Computed values

1. 6R-TaSe2: MS1 mean density of states in a window of roughly ±0.4 eV centred on E_F 0.531 states/eV per atom
2. V10Ge7 (P-31m): PBEsol mean density of states in a window of roughly ±0.4 eV centred on E_F 0.791 states/eV per atom
3. Y10In3Te3 (P-62m), neutral In-on-Y antisite defect (In_Y) (next to 2 In, 3 Te and 10 Y), 32-atom cell: r2SCAN mean density of states in a window of roughly ±0.4 eV centred on E_F 0.685 states/eV per atom
4. ordered Hf0.125Zr0.375Ti0.5N (R3m), vanadium on the Ti site (site 3 of 4), 8.33% V: r2SCAN+D3(BJ)-ATM+SOC mean density of states in a window of roughly ±0.4 eV centred on E_F 0.380 states/eV per atom
5. Sc8Bi3SbS4 (Fmm2): PBEsol mean density of states in a window of roughly ±0.4 eV centred on E_F 0.553 states/eV per atom, Γ-point frequency of the computational cell's topmost phonon branch 295.8 cm⁻¹, mixing energy relative to Sc2SbS and Sc2BiS in the Pmmn structure 2.528 meV/atom
6. Nb3Se4 (P63/m): GFN1-xTB (tight binding) mean density of states in a window of roughly ±0.4 eV centred on E_F 0.958 states/eV per atom
7. Mg3WPt12 (P4/mmm), Sn on the Mg site (Sn_Mg) (site 1 of 2), 1 in 6: LDA mean density of states in a window of roughly ±0.4 eV centred on E_F 0.640 states/eV per atom
8. ZrMoAl6 (P4/mmm): HSE06 mean density of states in a window of roughly ±0.4 eV centred on E_F 0.196 states/eV per atom
9. Ti15VMo8Co8 (F-43m): HSE06 mean density of states in a window of roughly ±0.4 eV centred on E_F 0.460 states/eV per atom
10. NbMoCoAl9 (P312): r2SCAN mean density of states in a window of roughly ±0.4 eV centred on E_F 0.587 states/eV per atom
11. Au2Sn3 (P63/mmc), neutral Sn vacancy (4-fold site), 40-atom cell: PBEsol mean density of states in a window of roughly ±0.4 eV centred on E_F 0.407 states/eV per atom
12. FeNi3B2 (C2): r2SCAN mean density of states in a window of roughly ±0.4 eV centred on E_F 0.571 states/eV per atom, spin polarization around the Fermi energy -31.63 %, maximum atom-resolved spin moment 2.480 μB